Calculated properties

At the rev-vdW-DF2//r2SCAN+rVV10 level, the reaction O-H* + AlMe3 → O-AlMe2* + CH4 (first ligand exchange) on hydroxylated (0001) surface of hexagonal La2O3 with 10.0 OH groups per nm² (lateral cell area of 1.20 nm²) (remark: r2SCAN+rVV10 missed its lab check on barriers) shows a transition-state energy relative to the adsorbed state of 0.72 eV and a saddle-point energy relative to the separated reactants of -1.30 eV. According to LDA, baddeleyite-type (P21/c) HfO2 with Mg substituting 3.12% of the cations, dopant-compensating vacancies on 1.56% of the O sites and additional uncompensated vacancies on 3.12% of the O sites (no applied stress, one SQS realization with cell contents Hf31MgO61) (remark: not checked against measurements) has a shortest edge length of the pseudo-cubic unit cell of 5.046 Å, an intermediate-length cell edge in the pseudocubic setting of 5.130 Å and a maximum pseudocubic lattice parameter of 5.197 Å. According to ωB97M-V//r2SCAN+rVV10, the ligand transfer F* + Hacac → acac* + HF, which hands acac to a top Ga atom (originally bonded to 3 N and 3 F) on 3/4-ML F-covered GaN(0001) (ML = one F per top Ga) (A = 1.40 nm² per surface cell) (remark: not checked against measurements; other bonds change too; the polar slab has an unscreened field) has a ΔE_reaction, most strongly bound state found to noninteracting products of 1.39 eV. At the r2SCAN level, Fe diffusion via vacancies in hexagonal vanadium(III) nitride (space group #187) (substitutional on the N site, paired with V_N) (remark: not checked against measurements) shows a solute–vacancy binding energy (positive = attractive) of 1.65 eV. At the HSE06 on r2SCAN geometries level, an O atom (bonded to 2 In and 1 Ga; 3.04 Å from the defect) at an O vacancy holding one H (charge -1; as H on metal; the missing O was bonded to 1 In and 3 Ga; nearest metals In at 1.5 Å, Ga at 1.7 Å, Ga at 2.1 Å, Ga at 2.7 Å and Ga at 3.0 Å) in non-crystalline In-Ga oxide of metal composition In:Ga = 1:1 (remark: such values missed their lab check; a learned potential made the glass; metals trap two of the electrons, and in HSE06 such forms are almost never as stable as charge +1; includes a lasting rearrangement of the glass) shows a C_Q (e²qQ/h) of ¹⁷O of 6.25 MHz. According to r2SCAN on HSE06 geometries, S on N's site next to a vacancy of B in BN (space group F-43m) (charge +1, spin 1/2, about Cs symmetry, nucleus: B with 4 N at 1.53 to 1.56 Å, 1.53 Å from the atom with the most spin, mean of 2 alike) (remark: may be spin-contaminated; in a test radical the isotropic part was over 25% off the all-electron value) has a ¹¹B isotropic HFCC of -19.7 MHz and a ¹¹B anisotropic hyperfine constant b (A∥ = a + 2b) of 1.95 MHz. According to RPBE//rev-vdW-DF2, Si3H8* → SiH3SiH2* + SiH3* on the Si-terminated HfSi(210) surface (b < c < a) (remark: not checked against measurements; an adsorbate has partly split) has a reaction energy with each species adsorbed separately of -0.60 eV. At the DD-r2SCAN level, Fe on the Hf site (Fe_{Hf}) in hafnium zirconate (space group #7) (N↑ − N↓ equivalent to 4 μB at q = +2 and 5 μB at q = +1, higher-lying local minimum at q = +2) (remark: the same atoms are lower as another defect; may be a broken-symmetry spin state; the spin is unsure; the host itself traps this carrier about as well) shows an E(+/2+) - E_VBM of 0.77 eV and an E_CBM - E(+/2+) of 5.56 eV. According to RPBE at r2SCAN's lattice, an Al–vacancy defect pair (Al_{Zn}–V_{Zn}) in zinc monoxide (charge -1, C1 symmetry, local vibrational mode: the 3rd highest of 7 found about its light atoms) (remark: its lab check passed, but had no case like this; the defect has a further local mode, which wasn't calculated) has a harmonic vibrational frequency of 668 1/cm. According to r2SCAN, an O atom (bonded to 2 Ga and 1 Zn; 3.05 Å from the defect) at an O vacancy holding one H (charge -1; as H on metal; the missing O was bonded to 1 In, 2 Ga and 1 Zn; nearest metals Zn at 2.1 Å, In at 2.2 Å, Ga at 2.2 Å, Ga at 2.8 Å and Zn at 3.1 Å) in amorphous 1:4:1 indium-gallium-zinc oxide (remark: not checked against measurements; a learned potential made the glass; it may ionize in a larger cell; metals trap two of the electrons, and in HSE06 such forms are almost never as stable as charge +1; without the cell's charged background, about 0.2 eV higher per unit of positive charge; with the core hole its sign may differ) has an initial-state oxygen 1s core-electron binding energy minus its mean value in the film without defects of -0.27 eV and a change in the atom's initial-state O 1s binding energy on introducing the defect of 0.14 eV. According to BEEF-vdW on rev-vdW-DF2 geometries, an ordered monolayer of the carboxylic acid C12H24O3 (R-COOH → RCOO* + ½ H2, R = 11-hydroxyundecyl) on bare Ta(110) surface (Γ = 5.21 molecules nm⁻², 2/cell) (remark: not checked against measurements; a carboxylate has bent over, and binds through its carbon too) has a per-molecule reaction energy ΔEr (from the uncoated surface and gaseous reactant, ΔEr < 0 favorable) of -3.47 eV. At the harmonic transition-state theory on RPBE//rev-vdW-DF2 level, the surface reaction Ir(CH2CHCH2)(CO)3(ads) → Ir(CH2CHCH2)(CO)2(ads) + CO(ads) on Ir(111) at an initial CO coverage of 5.6 nm⁻² (lateral cell area: 1.61 nm²) (remark: the barrier may be far too high, as the path may not begin at the reactant's lowest pose; may be too fast, as any rise to the separated fragments isn't counted) shows a base-10 logarithm of the reaction probability per incident gas molecule at 300 °C, if not blocked by the layer of -12.8. According to HSE06, Pt on the Al site (Pt_{Al}) in alpha-aluminum(III) oxide (charge -2, spin 1/2, about C1 symmetry, nucleus: O with 3 Al at 1.78 to 1.88 Å, 2.54 Å from the atom with the most spin) (remark: this charge is never the stable one) has an a_iso(¹⁷O) of -31.4 MHz, an anisotropic ¹⁷O hyperfine coupling constant b (A∥ = a + 2b) of -7.42 MHz, an e²qQ/h for ¹⁷O of 2.62 MHz, an asymmetry parameter of the electric-field-gradient (EFG) tensor of 0.86, a Voronoi spin population of the atom of 0.048 electrons and a s-orbital spin population in the atom's PAW sphere of 0.004 electrons. According to LAK on r2SCAN geometries, ZnO (P63mc) with P on 1.39% of the Zn sites (5.9×10²⁰ cm⁻³) (periodic array of neutral dopants, at the undoped r2SCAN lattice, site symmetry 3m, no spin-orbit coupling) (remark: not checked against measurements) has a doped-to-undoped band velocity ratio at the Fermi surface, corrected for supercell band folding of 0.99, an unfolded-band spectral weight at kF of 94 %, a phosphorus admixture in the band at the Fermi energy of 0.4 % and a host band weight on the substitution site before doping (at the Fermi surface) of 0.6 %. According to r2SCAN ΔSCF, non-crystalline Ga-Zn oxide of metal composition Ga:Zn = 1:2 (without defects) (remark: such values missed their lab check; a learned potential made the glass) has a sample-averaged shift in mean BE(O 1s) − BE(Ga 2p) from crystalline β-Ga2O3, 7 quenched samples of -0.12 eV, a change in the mean binding-energy difference O 1s minus Ga 2p relative to crystalline β-Ga2O3, lowest of 7 quenched samples of -0.21 eV, a Δ(mean ΔBE O 1s − Ga 2p) vs crystalline β-Ga2O3, highest among 7 quenched samples of -0.02 eV, a 1-standard-deviation spread of the change in the mean oxygen 1s minus gallium 2p binding energy difference over 7 quenched samples of 0.07 eV, a change in the mean O 1s − Zn 2p binding-energy difference relative to crystalline ZnO, mean over 7 quenched samples of -0.23 eV and a change in the mean O 1s − Zn 2p binding-energy difference relative to crystalline ZnO, lowest of 7 quenched samples of -0.35 eV. According to r2SCAN, tungsten-doped rutile GeO2 (P42/mnm), 2.08% Ge-site substitution, 7.5×10²⁰ cm⁻³ (supercell with periodic neutral dopants, lattice constants from r2SCAN for the undoped host, mmm site, no spin-orbit) (remark: the same calculation in HSE06 missed its lab check; another form is close in energy, and other methods may prefer it; dopant states pin the Fermi level, so the carrier count is an estimate) has an increase in the optical gap ΔEg,opt (undoped host, rigid bands, equal electron density) of 0.286 eV, a m*e,opt of the undoped host in the RBA at matched carrier density of 0.299 m_e and an unscreened free-carrier plasma energy from rigid filling of the undoped host's conduction bands to the same electron concentration of 0.615 eV. According to HSE06 on r2SCAN geometries, an In atom (bonded to 5 O; 3.45 Å from the defect) at interstitial H (charge -1; as H on metal; nearest metals Zn at 1.7 Å, In at 2.2 Å, In at 2.4 Å, Zn at 3.1 Å and In at 3.1 Å) in non-crystalline In-Zn oxide of metal composition In:Zn = 5:1 (remark: such values missed their lab check, which had only other elements; a learned potential made the glass; usually not the lowest form at this charge; includes a lasting rearrangement of the glass) has a C_Q (e²qQ/h) of ¹¹⁵In of 198 MHz. According to HSE06, Ba on Hf's site in HfO2 (space group P42/nmc) (remark: the carriers may be the host's own; the host's gap may be too narrow) has an E(2-/0) - E_VBM of 1.75 eV and an E_CBM - E(2-/0) of 4.59 eV. According to RPBE//rev-vdW-DF2, HI adsorbed on Ru(0001) precovered with 2.9 tmm per nm² (1.02 nm² cell, tmm: trimethylenemethane) (remark: the same calculation in rev-vdW-DF2 missed its lab check on clean surfaces; an adsorbed state may be short-lived; it binds differently on the clean surface) has a ΔE_ads relative to the clean surface (positive = weaker adsorption) of 0.25 eV. According to ωB97X-D3(BJ), the homogeneous gas-phase protolytic reaction between WCl5I and HI producing WCl4I2 and HCl has a ΔrS(298 K, 1 bar) of -5.3 J/(mol K) and a ΔZPVE from reactants to products of 1.5 kJ mol⁻¹. At the r2SCAN+rVV10 level, an MFM capacitor at V = 0 (film: Pca21 HfO2 (111), both electrodes: Ru (0001)) (6 cation planes thick, hcp Ru strained to fit the film, abrupt single-domain model, polarization counted from cubic fluorite, polarized from bottom to top, with one O vacancy just above cation plane 1 from the bottom (by its place in the cubic fluorite), on a site that is threefold in the bulk, one per 45 Å², neutral cell) (remark: not checked against measurements; the vacancy moved to another sort of site, and these values are for that one) shows a defect formation energy of the vacancy (chemical potential from O2 at 0 K, no correction applied) of 3.88 eV, a defect-induced change in total Bader electron population of the bottom electrode's host atoms of 0.87 and a defect-induced change in total Bader electron population of the top electrode's host atoms of 0.01. At the r2SCAN level, an O atom (bonded to 2 In and 1 Ga; 3.46 Å from the defect) at an O vacancy with one H 2.7 Å away (charge -1; as H on metal; the missing O was bonded to 1 In and 2 Ga; the metals nearest to the vacant site are Ga at 0.8 Å, In at 2.3 Å, Ga at 2.8 Å, Ga at 3.2 Å and Ga at 3.5 Å) in non-crystalline In-Ga oxide of metal composition In:Ga = 1:2 (remark: not checked against measurements; a learned potential made the glass; metals trap two of the electrons, and in HSE06 such forms are almost never as stable as charge +1; without the cell's charged background, about 0.2 eV higher per unit of positive charge; with the core hole its sign may differ) shows an initial-state oxygen 1s core-electron binding energy minus its mean value in the film without defects of -0.63 eV and a change in the atom's initial-state O 1s binding energy on introducing the defect of 0.17 eV. According to r2SCAN+rVV10, the etch step (*C)3Si• + CF4(g) → (*C)3SiF + CF3(g) (the dangling bond taking F from CF4) on SiC (4H polytype, (0001) surface, each top Si singly H-terminated) (0.98 nm² slab model) (remark: on the hexagonally stacked one of this polytype's two terraces) has a new Si-F bond length in the product of 1.61 Å. At the HSE06 on r2SCAN geometries level, an O atom (bonded to 3 Ga; 2.80 Å from the defect) at an O vacancy with one H 2.9 Å away (charge -1; as H on metal; the missing O was bonded to 1 In and 2 Ga; the metals nearest to the vacant site are Ga at 1.4 Å, Ga at 1.6 Å, In at 2.2 Å, Ga at 2.8 Å and Ga at 3.5 Å) in amorphous In-Ga-Zn oxide (In:Ga:Zn = 2:3:1) (remark: such values missed their lab check; a learned potential made the glass; metals trap two of the electrons, and in HSE06 such forms are almost never as stable as charge +1) shows a C_Q (e²qQ/h) of ¹⁷O of 5.62 MHz.